Cu4Sn7S16 [R-3m]
functional: r2SCAN+rVV10
B_0: 50 GPa

TaFeP [Pnma, orthorhombic]
functional: r²SCAN
B_0: 285 GPa

ScRh18Zn10B8 [P4/mbm, tetragonal]
functional: r²SCAN
B_0: 209 GPa

Fe2B [I4/mcm, tetragonal]
functional: GGA-PBEsol
B_0: 246 GPa
measured: bulk modulus = 164 GPa

MnCuZn6 [P4/mmm, tetragonal]
functional: r²SCAN
B_0: 106 GPa

Rb2Gd2Sb2Se9 [C2/m, monoclinic]
functional: r2SCAN+rVV10
B_0: 31 GPa

CsRe6Se8I3 [P21/c, monoclinic]
functional: r2SCAN+rVV10
B_0: 24 GPa

Al4GeS4 [Pa-3, cubic]
functional: r²SCAN
B_0: 43 GPa

Sr2AgScO4 [P4/mmm, tetragonal]
functional: LDA
B_0: 106 GPa

TmMg7 [I4/mmm, tetragonal]
functional: r²SCAN
B_0: 41 GPa

alpha-BaCu2S2
functional: r²SCAN
B_0: 73 GPa

Y5Te4Se [I4/m, tetragonal]
functional: r2SCAN+rVV10
B_0: 68 GPa

B2 GdZn
functional: r²SCAN
B_0: 62 GPa

LaIr2Ge2 [P4/nmm]
functional: r²SCAN
B_0: 162 GPa

ScNi4Sn [F-43m, cubic]
functional: r²SCAN
B_0: 167 GPa

CoTeO3 [Pnma, orthorhombic]
functional: r2SCAN+U+rVV10
B_0: 110 GPa

AlB2-type HfB2 [P6/mmm]
functional: r2SCAN+rVV10
B_0: 260 GPa
measured: bulk modulus = 222 GPa

Ca2AlVO5 [Ima2]
functional: r²SCAN
B_0: 146 GPa

LiVP4O12·6H2O [P-1]
functional: r2SCAN+rVV10
B_0: 25 GPa

Sm2O2Se [P-3m1, trigonal]
functional: r2SCAN+rVV10
B_0: 117 GPa

Zr4AlSi [I422]
functional: r²SCAN
B_0: 117 GPa

LiBeAs [P4/nmm, tetragonal]
functional: r2SCAN+rVV10
B_0: 58 GPa

MgPt7Si2 [I4/mmm, tetragonal]
functional: r2SCAN+rVV10
B_0: 223 GPa

Sr15Ni16CrO48 [P1, triclinic]
functional: r2SCAN+U
B_0: 91 GPa